DFT results

| formula | space group | theory | result |
|---|---|---|---|
| BaP2TeO8 | No. 12 | r²SCAN | nearest neighbours (P–O) 1.51 Å; nearest neighbours (Te–O) 2.11 Å; nearest neighbours (Ba–O) 2.78 Å |
| calcium nickel germanide (Ca2NiGe2) | No. 12 | r²SCAN | plasma frequency 3.17 eV; rms Fermi velocity 4.29 ×10⁵ m/s; resistivity times mean free path 22.8 ×10⁻¹⁶ Ω m²; lowest plasma frequency 2.20 eV; highest plasma frequency 4.25 eV; resistivity times mean free path along best axis 13.5 ×10⁻¹⁶ Ω m² |